Calculated properties

formula	system	theory	remark	enthalpy minus the summed enthalpies of the isolated reactants, all at 298 K [kJ/mol]
an intermediate of the gas-phase ligand exchange ReF6 + AlH3 → ReHF5 + AlH2F	doublet, with both the old and the new bonds	ωB97M-V//ωB97X-D3(BJ)	not checked against measurements; strong spin-orbit coupling is left out	-116.8